## Cs₂KBr₃ [P3̄m1]
MS0 results
hole effective mass (harmonic mean over directions): 1.881 m_e